LiNbO3-type zinc metatitanate (R3c), -3% axial strain in the [0001] direction
functional: r²SCAN+D3(BJ)-ATM
strain energy per atom: 6.268 meV per atom
axial stress under uniaxial loading (tensile positive): -6.559 GPa

Te2O3F2 (P-1), (001) biaxial strain, ε = -1%
functional: r²SCAN+D4
strain energy per atom: 0.682 meV per atom
avg. in-plane stress (+ = tension): -0.777 GPa